{"compound": "SiH3(NMe2) adsorbed on α-quartz SiO2(0001) with 9.7 geminal silanols per nm²", "system": "molecular adsorbate, areal density 0.70 nm⁻²", "method": "CCSD(T)-corrected RPA+rSE//r2SCAN+rVV10", "remark": "not checked against measurements", "adsorption energy, defined as E(adsorbate/surface) − E(surface) − E(free adsorbate) [eV]": -0.48}
{"compound": "EtCpH(ads) on Ru(0001)", "system": "EtCpH: 1-ethylcyclopentadiene", "method": "rev-vdW-DF2", "remark": "this method missed its lab check", "energy of adsorption (negative = exothermic) [eV]": -2.46, "ΔEf [CH₄(g)/H₂(g) reference] [eV]": 4.65}
{"compound": "SiF₂(CH₃)₂_ads on molybdenum (110)", "method": "r2SCAN+rVV10//rev-vdW-DF2", "remark": "the same calculation in rev-vdW-DF2 missed its lab check", "energy of adsorption (negative = exothermic) [eV]": -0.58, "E_f (vs. CH₄(g), SiH₄(g), HF(g), H₂(g)) [eV]": -3.05}
{"compound": "N2 adsorbed on hydroxylated anatase TiO2(001), with 4.7 terminal OH per nm²", "system": "coverage 0.78 per nm², intact", "method": "ωB97M-V//r2SCAN+rVV10", "remark": "not checked against measurements; the real surface's reconstruction is left out", "adsorption energy, defined as E(adsorbate/surface) − E(surface) − E(free adsorbate) [eV]": -0.18}